Q: What does PBEsol give for cubic zirconium(III) nitride (-1.5% biaxial strain parallel to (111))?
A: The basal-plane resistivity due to electron-phonon scattering at room temperature is 10.66 μΩ-cm, the phonon-limited electrical resistivity ρc at room temperature is 10.97 μΩ-cm, the electron-phonon interaction constant lambda is 0.662 and the average distance an electron travels between collisions at room temperature is 6.504 nm.
When unstrained ZrN (Fm-3m) is measured, the electron–phonon coupling constant is 0.67. When unstrained ZrN (NaCl type, Fm-3m) is measured, the resistivity is 13.6 μΩ cm (298 K). When unstrained ZrN (rock-salt, Fm-3m) is measured, the resistivity is 13.6 μΩ cm (bulk, approximate).

Q: What does r2SCAN give for BeZn3SeTe3 (Cm) (remark: without LO-TO splitting)?
A: The top zone-centre optical mode is 434 cm-1.

Task: estimate the r2SCAN result for Tl2SrPbBr6 (R3).
Answer: effective mass of electrons 1.02 m₀

Task: estimate the HSE06 result for ScRhPtSn (I-4m2).
Answer: calculated band gap Eg 0.0 eV